DFT results

When MgFe2As2 in P2/c is calculated with r2SCAN, the net magnetization is 0.00 μB/atom.